Simulation summary

When Bi₄In₄K₃ (110) [Immm] is calculated with r2SCAN+rVV10, the specific surface energy is 0.39 J/m2.